1. AlZn2Cu8 (No. 71): r²SCAN avg. Bader charge (Cu) -0.28 e, avg. Bader charge (Zn) 0.25 e, avg. Bader charge (Al) 1.72 e
2. BiY5Sb4 (No. 71): r2SCAN+rVV10 avg. Bader charge (Y) 1.73 e, avg. Bader charge (Bi) -1.66 e, avg. Bader charge (Sb) -1.75 e
3. CaMg2F6 (C2/m): r²SCAN avg. Bader charge (Ca) 1.71 e, avg. Bader charge (Mg) 1.79 e, avg. Bader charge (F) -0.88 e
4. Au2GeV2Se4 (P21/c): r2SCAN+rVV10 avg. Bader charge (Au) -0.26 e, avg. Bader charge (Ge) 0.62 e, avg. Bader charge (V) 1.33 e, avg. Bader charge (Se) -0.69 e
5. Ga3Pd4Mg (No. 146): r²SCAN avg. Bader charge (Mg) 1.61 e, avg. Bader charge (Pd) -0.74 e, avg. Bader charge (Ga) 0.45 e
6. GaZn2Ti2 (No. 65): r²SCAN avg. Bader charge (Ti) 0.93 e, avg. Bader charge (Zn) -0.44 e, avg. Bader charge (Ga) -0.99 e
7. YBa3B9O18 (No. 176): r²SCAN avg. Bader charge (Ba) 1.70 e, avg. Bader charge (Y) 2.33 e, avg. Bader charge (B) 2.41 e, avg. Bader charge (O) -1.62 e
8. AlCo2B2 (No. 65): r²SCAN avg. Bader charge (Co) -0.39 e, avg. Bader charge (Al) 1.85 e, avg. Bader charge (B) -0.53 e
9. Al2MgCa2 (No. 71): r²SCAN avg. Bader charge (Ca) 1.31 e, avg. Bader charge (Mg) 1.17 e, avg. Bader charge (Al) -1.90 e
10. Al2CuSe4 (No. 111): r²SCAN avg. Bader charge (Cu) 0.51 e, avg. Bader charge (Al) 2.21 e, avg. Bader charge (Se) -1.23 e
11. V3Ba2O9 (No. 4): r2SCAN+U avg. Bader charge (Ba) 1.68 e, avg. Bader charge (V) 2.23 e, avg. Bader charge (O) -1.12 e
12. SnZnSr2Se5 (No. 36): r2SCAN+rVV10 avg. Bader charge (Sr) 1.52 e, avg. Bader charge (Zn) 0.78 e, avg. Bader charge (Sn) 1.36 e, avg. Bader charge (Se) -1.04 e
13. Rh3CuZn2 (Cmmm): r²SCAN avg. Bader charge (Rh) -0.38 e, avg. Bader charge (Cu) 0.22 e, avg. Bader charge (Zn) 0.46 e
14. GaRbGeSe3 (No. 63): r2SCAN+rVV10 avg. Bader charge (Rb) 0.81 e, avg. Bader charge (Ga) 1.02 e, avg. Bader charge (Ge) 0.76 e, avg. Bader charge (Se) -0.86 e
15. La3PaS7 (Cmcm): r2SCAN+rVV10 avg. Bader charge (La) 1.97 e, avg. Bader charge (Pa) 2.35 e, avg. Bader charge (S) -1.18 e
16. C9H8INO2S (No. 2): r2SCAN+rVV10 avg. Bader charge (C) 0.28 e, avg. Bader charge (H) 0.05 e, avg. Bader charge (O) -1.19 e, avg. Bader charge (N) -1.28 e, avg. Bader charge (S) 0.41 e, avg. Bader charge (I) 0.31 e
17. Al5Pt4La2 (No. 69): r²SCAN avg. Bader charge (La) 1.59 e, avg. Bader charge (Pt) -2.72 e, avg. Bader charge (Al) 1.54 e
18. Y2CoS2O14Te2 (No. 2): r2SCAN+U avg. Bader charge (Y) 2.36 e, avg. Bader charge (Co) 1.45 e, avg. Bader charge (Te) 2.41 e, avg. Bader charge (S) 4.11 e, avg. Bader charge (O) -1.37 e
19. MnBi3O7 (No. 6): r2SCAN+U avg. Bader charge (Bi) 2.07 e, avg. Bader charge (Mn) 2.02 e, avg. Bader charge (O) -1.18 e
20. Zn8Au2Pt (No. 12): r²SCAN avg. Bader charge (Pt) -1.17 e, avg. Bader charge (Au) -0.89 e, avg. Bader charge (Zn) 0.37 e
21. AlCrTi2 (No. 123): r²SCAN avg. Bader charge (Ti) 0.95 e, avg. Bader charge (Cr) -1.02 e, avg. Bader charge (Al) -0.87 e
22. SrNi2Ti2O7 (Fmm2): r2SCAN+U avg. Bader charge (Sr) 1.65 e, avg. Bader charge (Ni) 1.31 e, avg. Bader charge (Ti) 2.35 e, avg. Bader charge (O) -1.28 e
23. Ca2RhPdSn4 (Amm2): r²SCAN avg. Bader charge (Ca) 1.38 e, avg. Bader charge (Rh) -1.14 e, avg. Bader charge (Pd) -1.05 e, avg. Bader charge (Sn) -0.14 e
24. Zn5Mg12Ba2 (No. 166): r²SCAN avg. Bader charge (Ba) 1.00 e, avg. Bader charge (Zn) -2.25 e